Calculated properties

Cr2Sn2S5 [Pbcm]; r²SCAN+rVV10; crystal density 4.32 g/cm3; energy above the lowest-energy combination of other phases 21 meV/atom; cohesive energy Ec 4.11 eV/atom